First-principles data

| crystal | case | method | remark | result |
|---|---|---|---|---|
| N vacancy with added OH near the interface of Si3N4 on the polar faces of GaN | Si<sub>3</sub>N<sub>4</sub>/GaN interface #1 (Ga-polar, (0001)), 1.2 Å on the amorphous Si<sub>3</sub>N<sub>4</sub> side | DFT-HSE06 | one site in one model; a metastable level; the passivant doesn't stay bonded at the defect; this method missed its lab check | (+2/+1) charge transition level above the VBM of GaN 2.72 eV; (+1/0) charge transition level above the VBM of GaN 1.97 eV |
| an N vacancy with added H near the interface of SiO2 on the polar faces of GaN | 1.3 Å into the GaN from interface 1, the Ga face, (0001), of GaN against SiO2 | DFT-HSE06 | one site in one model; one charge is only metastable; the passivant doesn't stay bonded at the defect; includes a wider rearrangement of the stack; its depth differs with its charge; this method missed its lab check | (0/-1) charge transition level above the VBM of GaN 4.32 eV; (0/-2) charge transition level above the VBM of GaN 3.82 eV |